YZn2MoO6 (R-3m) by DFT-r2SCAN (remark: the magnetic order is undecided) → maximum local magnetic moment 0.66 μ_B, μ_0M 0.10 T, absolute spin polarisation at the Fermi level 100 %, energy advantage of parallel spin alignment over the best alternative arrangement 0.0 meV per magnetic atom
triclinic CaNiMoO₄(O₂) (P1̄, #2) by r²SCAN+U → maximum local magnetic moment 1.66 μ_B, μ_0M 0.00 T, energy advantage of parallel spin alignment over the best alternative arrangement -18 meV per magnetic atom